{"formula": "CsI·2H2O", "sg": "P4mm", "xc": "r2SCAN+rVV10", "formation energy per atom [eV/atom]": -1.22}
{"formula": "TlAs2O6", "sg": "P-31m", "xc": "r2SCAN+rVV10", "formation energy per atom [eV/atom]": -1.30}
{"formula": "Ba4NI5", "sg": "I222", "xc": "r2SCAN+rVV10", "formation energy per atom [eV/atom]": -1.79}
{"formula": "AgBiSnSe3", "sg": "R3m", "xc": "HSEsol", "formation energy per atom [eV/atom]": -0.33}